Simulation summary

Task: estimate the rMS-RPBEl result for Sc6PtCu5 [Cmmm].
Answer: DOS near EF (about ±0.4 eV) 0.676 states/eV per atom

Q: What does r2SCAN meta-GGA give for Cd incorporated on the Si sublattice in CaF2-type cobalt disilicide (doped with 6.25% cadmium)?
A: The DOS near EF (about ±0.4 eV) is 0.409 states/eV per atom.

Task: estimate the r2SCAN meta-GGA result for Pb incorporated on the Si sublattice in Sc₅Si₃ [P6₃/mcm] (1/12 substitution).
Answer: DOS near EF (about ±0.4 eV) 0.609 states/eV per atom

Task: estimate the DFT (PBEsol) result for Cd substituting for Si in C54 TiSi2 [Fddd] (25% Cd).
Answer: DOS near EF (about ±0.4 eV) 0.739 states/eV per atom

Task: estimate the TM result for RhIr₂Mo [Cmcm].
Answer: DOS near EF (about ±0.4 eV) 0.698 states/eV per atom

Q: What does DFT (PBEsol) give for Al₃Ti₄ [Cmmm]?
A: The DOS near EF (about ±0.4 eV) is 0.689 states/eV per atom.

Task: estimate the HSE06 hybrid DFT result for a neutral Al-site vacancy in Al₃CuZr₃Ge₂ [P6̄2m] (27-atom supercell).
Answer: DOS near EF (about ±0.4 eV) 0.387 states/eV per atom

Q: What does WC give for VMnB₆ [Cm]?
A: The DOS near EF (about ±0.4 eV) is 0.319 states/eV per atom, the spin polarization around the Fermi energy is 6.78 % and the largest local spin magnetic moment μ_spin is 0.819 μ_B.

Q: What does DFT (PBEsol) give for a neutral Mo-site vacancy in NiCo₂Mo [I4/mmm] (32-atom supercell)?
A: The DOS near EF (about ±0.4 eV) is 1.226 states/eV per atom, the spin polarization around the Fermi energy is -24.34 %, the total magnetic moment per cell is 10.27 μ_B and the largest local spin magnetic moment μ_spin is 0.929 μ_B.

Q: What does r2SCAN+SOC give for Mg3CuAl3Ge2 [P-62m]?
A: The DOS near EF (about ±0.4 eV) is 0.240 states/eV per atom.

Q: What does DFT-LDA give for Sc₃Te₄ [Cmmm]?
A: The DOS near EF (about ±0.4 eV) is 0.414 states/eV per atom.

Q: What does r2SCAN+D3(BJ) give for neutral Ag on the Cu site in CuAg₂ [P4/mmm] (24-atom supercell)?
A: The DOS near EF (about ±0.4 eV) is 0.255 states/eV per atom.

Q: What does r2SCAN meta-GGA give for a neutral Ba-site vacancy (5-fold site) in Al₅InBa₅ [P6̄m2] (33-atom supercell)?
A: The DOS near EF (about ±0.4 eV) is 0.657 states/eV per atom.

Q: What does r2SCAN meta-GGA give for Se substituting for O (4-fold site) in RhPt2ZnO6 [Cmmm] (1 in 18)?
A: The DOS near EF (about ±0.4 eV) is 0.228 states/eV per atom, the spin polarization around the Fermi energy is -3.89 %, the total magnetic moment per cell is 0.634 μ_B and the largest local spin magnetic moment μ_spin is 0.661 μ_B.

Q: What does DFT-LDA give for GaZn₃Ag₄Ba₂ [C222]?
A: The DOS near EF (about ±0.4 eV) is 0.501 states/eV per atom.

Task: estimate the HSE06 hybrid DFT result for P incorporated on the C sublattice in a sheet of Sc₄C₂F₃ (1/8 substitution).
Answer: DOS near EF (about ±0.4 eV) 0.254 states/eV per atom